{"compound": "c-Si", "system": "Si(i)-Bi(Si) associate, charge 0, spin 1/2, about Cs symmetry, nucleus: Si with 4 Si at 2.29 to 2.45 Å and 1 Bi at 3.06 Å, part of the defect, 3.06 Å from the atom with the most spin", "method": "r2SCAN on HSE06 geometries", "remark": "the isotropic part lacks core polarization", "A_iso(²⁹Si) [MHz]": -20.6, "²⁹Si dipolar hyperfine coupling T (A∥ = a_iso + 2T) [MHz]": -8.03}
{"compound": "3C-SiC", "space_group": "F-43m", "system": "Cu on Si's site, 3C polytype, charge 0, spin 3/2, about Td symmetry, nucleus: Si with 4 C at 1.89 Å, 5.34 Å from the atom with the most spin, mean of 12 alike", "method": "r2SCAN on HSE06 geometries", "remark": "the isotropic part lacks core polarization", "A_iso(²⁹Si) [MHz]": 1.04, "²⁹Si dipolar hyperfine coupling T (A∥ = a_iso + 2T) [MHz]": -0.12}